First-principles data

GGA-PBEsol predicts that tetragonal AlPdPt2 in P4/mbm, No. 127 has a cell parameter a of 5.334 Å and a c of 4.097 Å.